Simulation summary

With MACE-MPA-0 (machine-learned potential), we obtain for K2NbBiO6 (R3) a lowest optical phonon frequency at Γ (imaginary shown as negative) of 95.38 cm-1.

With DFT (PBEsol), we obtain for Ga2InN3 (R3) (uniaxial strain ∥ [0001]: +0.8%) a hole effective mass m_h* harmonically averaged over directions of 0.271 m_0, a ΔE vs. the undeformed cell of 0.656 meV atom⁻¹ and a σ (uniaxial, tension positive) of 2.186 GPa.

Calculations on KF (Fm-3m) (at 10 GPa) with DFT (PBEsol) (remark: doubtful) yield a hole effective mass m_h* harmonically averaged over directions of 2.436 m_0.

With mBJ, we obtain for RbCuMnS2 (I-4m2) ((001) in-plane biaxial strain of -3%) a net magnetization of 1.00 Bohr magnetons per atom.